| Formula | Case | Theory | Remark | Result |
|---|---|---|---|---|
| GeH$_2$(OH)-SiH$_3$ + HO$_2$⁻ reaction in aqueous solution (Ge–Si bond oxidation, SiGe cluster model) | with 3 extra water molecules treated explicitly, 1 mol L⁻¹ etchant, oxidation via a multistep mechanism | PBE0-D3(BJ)/SMD//B3LYP-D4 | this method missed its lab check | complexation free energy at 25 °C (reactant complex minus separated reactants) 6.6 kJ mol⁻¹; Gibbs free energy difference ΔG at 25 °C of transition state 1 (Si-O formation accompanied by H transfer) with respect to the sum of the isolated reactants 25.8 kJ mol⁻¹; Gibbs free energy of the intermediate (bond intact) relative to the separated reactants at 25 °C 10.7 kJ mol⁻¹; Gibbs energy of the second transition state relative to the separated reactants (Ge-O forms, Ge-Si breaks and O-O breaks, 25 °C) 28.7 kJ/mol; Gibbs free energy of the product complex relative to the separated reactants at 25 °C -437.1 kJ mol⁻¹ |
| hydrolysis of the Ti–O bond in the TiO$_2$ cluster model TiF$_3$-OTi(OH)$_3$ by H2O in aqueous solution | hydrolysis pathway, in pure water, 3 extra water molecules treated explicitly | ωB97M-V/C-PCM//B3LYP-D4 | this method missed its lab check; includes the metal's uptake of water; the metal may hold too few waters; forms with a further bridge, which can be much lower, were left out | complexation free energy at 25 °C (reactant complex minus separated reactants) -51.2 kJ mol⁻¹; ΔG‡ (Ti–O cleavage, 25 °C, vs. separated reactants) 12.8 kJ mol⁻¹; Gibbs free energy of the product complex relative to the separated reactants at 25 °C 4.9 kJ mol⁻¹ |
| aqueous cleavage of the Si-Sb bond of SiH2(OH)-SbH2 (a cluster model of antimony-doped silicon) by water | +3 explicit H2O, pure H2O, direct, no adduct | ωB97M-V/SMD//B3LYP-D4 | this method missed its lab check | complexation free energy at 25 °C (reactant complex minus separated reactants) 16.0 kJ mol⁻¹; ΔG$_{TS1}$ vs. isolated reactants (Si-O forms, Si-Sb breaks, H transfer, 25 °C) 62.2 kJ mol⁻¹; free energy at 25 °C of the bond-cleaved intermediate with a new group on the centre, relative to the isolated reactants 39.3 kJ mol⁻¹; ΔG‡(TS2, H transfer) measured from the separated reactants at 25 °C 40.2 kJ mol⁻¹; Gibbs free energy of the product complex relative to the separated reactants at 25 °C -63.5 kJ mol⁻¹ |
| aqueous cleavage of the Si-O bond of Si((CH2)3NH2)(OH)2-OSiH3 (a cluster model of a low-k film or a silane's monolayer) by OH⁻ | with 3 extra explicit water molecules and 1 M etchant, via an associative route | LC-ωPBE-D3(BJ)/SMD//B3LYP-D4 | this method missed its lab check | complexation free energy at 25 °C (reactant complex minus separated reactants) -2.4 kJ mol⁻¹; free energy of the Si–O bond-forming transition state TS1 relative to the isolated reactants at 25 °C 64.8 kJ mol⁻¹; free energy of the adduct intermediate relative to the isolated reactants at 25 °C 41.6 kJ mol⁻¹; ΔG(isolated reactants → transition state 2) for cleavage of the Si–O bond at 25 °C 62.9 kJ mol⁻¹; Gibbs free energy of the product complex relative to the separated reactants at 25 °C 5.1 kJ mol⁻¹ |
| the aqueous cleavage of the Si-O bond of Si(OH)F2-OSiH3 (a cluster model of SiO2) by two HF | 3 further explicit waters, etchant at 1 mol/L, its parts already together, associative path | ωB97M-V/C-PCM//B3LYP-D4 | this method missed its lab check | complexation free energy at 25 °C (reactant complex minus separated reactants) 42.4 kJ mol⁻¹; free energy of the Si–F bond-forming transition state TS1 relative to the isolated reactants at 25 °C 50.1 kJ mol⁻¹; Gibbs free energy of the first intermediate (adduct) relative to the separated reactants at 25 °C 27.5 kJ mol⁻¹; Gibbs energy ΔG at 25 °C of transition state 2 (2 hydrogen transfers) referenced to infinitely separated reactants 38.8 kJ mol⁻¹; second-intermediate free energy referenced to the free reactants (adduct, 25 °C) 33.0 kJ mol⁻¹; Gibbs energy of the fourth transition state relative to the separated reactants (Si-F forms and H transfer, 25 °C) 35.1 kJ/mol |
| breaking of the Ga-P bond in a cluster model of GaP, Ga(OH)$_2$(H$_2$O)-PH$_2$, on reaction with HCl in the aqueous phase | 3 additional explicit water molecules, 1 M preassociated etchant, incoming ligand binds to the metal first | ωB97M-V/C-PCM//B3LYP-D4 | this method missed its lab check; includes the metal's uptake of water; the metal may hold too few waters | complexation free energy at 25 °C (reactant complex minus separated reactants) -44.8 kJ mol⁻¹; relative free energy ΔG of IM1 at 25 °C (bond still intact, new ligand other than water at the metal centre, separated reactants taken as zero) -68.9 kJ mol⁻¹; Gibbs energy ΔG at 25 °C of transition state 2 (3 hydrogen transfers) referenced to infinitely separated reactants 3.8 kJ mol⁻¹; ΔG of the second intermediate vs. separated reactants (bond intact, new ligand other than H2O on the metal, 25 °C) -48.3 kJ mol⁻¹; Gibbs free energy of the product complex relative to the separated reactants at 25 °C -50.1 kJ mol⁻¹ |
| OH⁻-induced rupture of the Si–Si bond in the model SiGe cluster SiH$_2$(OH)-Si(GeH$_3$)$_3$ in water | with 3 extra explicit water molecules and 1 M etchant, via an associative route | ωB97M-V/C-PCM//B3LYP-D4 | this method missed its lab check | complexation free energy at 25 °C (reactant complex minus separated reactants) -10.5 kJ mol⁻¹; free energy of the Si–O bond-forming transition state TS1 relative to the isolated reactants at 25 °C 36.0 kJ mol⁻¹; Gibbs free energy of the first intermediate (adduct) relative to the separated reactants at 25 °C 8.0 kJ mol⁻¹; second-intermediate free energy referenced to the free reactants (bond broken, entering group bonded to the centre, 25 °C) -52.0 kJ mol⁻¹; free energy of the third activated complex (H transfer) relative to the sum of the individual reactant free energies at 25 °C -25.5 kJ mol⁻¹; Gibbs free energy of the product complex relative to the separated reactants at 25 °C -92.4 kJ mol⁻¹ |
| aqueous cleavage of the Hf-O bond of Hf(OH)3-OAl(OH)2(H2O) (a cluster model of doped or mixed HfO2) by OH⁻ | 3 additional explicit water molecules, 1 M etchant, hydrolysis | ωB97M-V/SMD//B3LYP-D4 | this method missed its lab check; includes the metal's uptake of water; the metal may hold too few waters; forms with a further bridge, which can be much lower, were left out | complexation free energy at 25 °C (reactant complex minus separated reactants) -111.8 kJ mol⁻¹; ΔG‡ (Hf–O cleavage, 25 °C, vs. separated reactants) -65.3 kJ mol⁻¹; Gibbs free energy of the product complex relative to the separated reactants at 25 °C -104.2 kJ mol⁻¹ |
| Si–Ge bond cleavage in Si(GeH$_3$)(OH)$_2$-GeH$_3$ (a cluster model of SiGe) by F⁻ in aqueous solution | with 3 extra explicit water molecules and 1 M etchant, via an associative route | ωB97M-V/SMD//B3LYP-D4 | this method missed its lab check | complexation free energy at 25 °C (reactant complex minus separated reactants) 18.0 kJ mol⁻¹; free energy of the Si–F bond-forming transition state TS1 relative to the isolated reactants at 25 °C 41.2 kJ mol⁻¹; Gibbs free energy of the first intermediate (adduct) relative to the separated reactants at 25 °C 20.0 kJ mol⁻¹; ΔG(isolated reactants → transition state 2) for cleavage of the Si–Ge bond at 25 °C 23.3 kJ mol⁻¹; second-intermediate free energy referenced to the free reactants (bond broken, entering group bonded to the centre, 25 °C) 5.4 kJ mol⁻¹; free energy of the third activated complex (H transfer) relative to the sum of the individual reactant free energies at 25 °C 14.4 kJ mol⁻¹ |
| aqueous Si-N acid hydrolysis of Si(NH$_2$)F$_2$-N(SiH$_3$)$_2$ (SiN cluster model) with H$_3$O⁺ | with 3 extra explicit water molecules and 1 M etchant, via an associative route | LC-ωPBE-D3(BJ)/SMD//B3LYP-D4 | this method missed its lab check | complexation free energy at 25 °C (reactant complex minus separated reactants) 27.9 kJ mol⁻¹; free energy of the Si–O bond-forming transition state TS1 relative to the isolated reactants at 25 °C 38.6 kJ mol⁻¹; Gibbs free energy of the first intermediate (adduct) relative to the separated reactants at 25 °C -2.8 kJ mol⁻¹; second-intermediate free energy referenced to the free reactants (adduct, 25 °C) -1.4 kJ mol⁻¹; free energy of the third activated complex (H transfer) relative to the sum of the individual reactant free energies at 25 °C 11.8 kJ mol⁻¹; relative free energy ΔG of the adduct INT3 at 25 °C with the separated reactants as reference -9.2 kJ mol⁻¹ |
| H$_2$SO$_4$-assisted Si(NHSiH$_3$)$_2$(OH)-NHSiH$_3$ + H2O reaction (aqueous Si–N cleavage, silicon nitride cluster model) | 3 extra explicit H2O, [preassociated etchant] = 1 M, associative mechanism | ωB97M-V/SMD//B3LYP-D4 | this method missed its lab check | complexation free energy at 25 °C (reactant complex minus separated reactants) 17.1 kJ mol⁻¹; free energy of the Si–O bond-forming transition state TS1 relative to the isolated reactants at 25 °C 31.3 kJ mol⁻¹; Gibbs free energy of the first intermediate (adduct) relative to the separated reactants at 25 °C 20.1 kJ mol⁻¹; ΔG‡(TS2, H transfer) measured from the separated reactants at 25 °C 32.0 kJ mol⁻¹; second-intermediate free energy referenced to the free reactants (adduct, 25 °C) 25.2 kJ mol⁻¹; ΔG(separated reactants → TS3) at 25 °C with 2 H transfers in TS3 31.3 kJ mol⁻¹ |
| the aqueous cleavage of the Si-N bond of SiH-NH at a corner of the cage Si4(NH)6, whose other corners bear H (a cluster model of silicon nitride) by HF2⁻ | 3 further explicit waters, etchant at 1 mol/L, associative path | PBE0-D3(BJ)/SMD//B3LYP-D4 | this method missed its lab check | complexation free energy at 25 °C (reactant complex minus separated reactants) 21.5 kJ mol⁻¹; free energy of the Si–F bond-forming transition state TS1 relative to the isolated reactants at 25 °C 35.9 kJ mol⁻¹; free energy of the adduct intermediate relative to the isolated reactants at 25 °C -23.0 kJ mol⁻¹; Gibbs free energy of the product complex relative to the separated reactants at 25 °C -87.2 kJ mol⁻¹ |